Computed values

PBEsol ΔSCF on r2SCAN+rVV10 geometries gives an I atom (bonded to C, and to 2 W of the surface) of intact adsorbed EtI on pristine tungsten (110) substrate (coverage 0.88 × 10¹⁴ cm⁻²) (remark: not checked against measurements; at best metastable, as a reacted form is lower) a core-level I 3d5/2 binding-energy shift (relative to I bonded to C in gaseous EtI, after adding the adsorbate-free surface's work function) of -0.70 eV.
PBEsol ΔSCF on r2SCAN+rVV10 geometries gives an I atom (in I3Ti; bonded to Ti, and to 2 Zr of the surface) of reacted TiI4 (split into I3Ti (on O and Zr) and I (on Zr)) on bare m-ZrO₂(1̄11) surface (coverage 0.75 × 10¹⁴ cm⁻²) (remark: not checked against measurements; other products may be lower) a core-level I 3d5/2 binding-energy shift (relative to I bonded to Ti in gaseous titanium tetraiodide) of -1.57 eV.
RPBE ΔSCF on r2SCAN+rVV10 geometries gives an I atom (bonded to Si, and to Si of the surface) of intact adsorbed SiI4 on pristine NiSi(010) in the Pnma setting with b as the smallest lattice parameter (coverage 0.89 × 10¹⁴ cm⁻²) (remark: not checked against measurements; the thin slab distorts; the surface is metastable, as it has a lower form; partly dissociated, with a bond stretched by over 18%; at best metastable, as a reacted form is lower) a core-level I 3d5/2 binding-energy shift (relative to I bonded to Si in gaseous SiI4, after adding the adsorbate-free surface's work function) of -2.04 eV.